{"compound": "scheelite-type LuVO₄", "system": "ε_biax = -0.5% in the (110) plane", "method": "PET-MAD-S 1.6 (machine-learned potential)", "energy relative to the unstrained cell [meV/atom]": 0.388, "mean in-plane stress, positive in tension [GPa]": -1.122}
{"compound": "rhombohedral CsMgH₃", "space_group": "R3̄m, #166", "method": "PET-OMAD-S+D3(BJ) (machine-learned potential)", "formation energy [eV/atom]": -0.3}
{"compound": "orthorhombic Pd₄Au", "space_group": "Immm, #71", "system": "biaxially strained by +1.5% in the (010) plane, cell otherwise fixed", "method": "EAM (force field)", "energy relative to the unstrained cell [meV/atom]": 7.703, "mean in-plane stress, positive in tension [GPa]": 5.188}
{"compound": "Heusler MnPd₂In", "system": "ε_biax = -1.5% in the (001) plane", "method": "LDA", "density of states within about 0.2 eV of the Fermi level [states/eV per atom]": 0.524, "mean Fermi velocity [10⁵ m/s]": 6.010, "spin polarisation near the Fermi level [%]": -28.03, "largest spin moment on one atom [μB]": 3.663, "energy relative to the unstrained cell [meV/atom]": 0.766, "mean in-plane stress, positive in tension [GPa]": 0.025, "lab value": "unstrained MnPd2In (cubic, Fm-3m): ordered moment = 4.3 μB (for Mn, 4.2 K)"}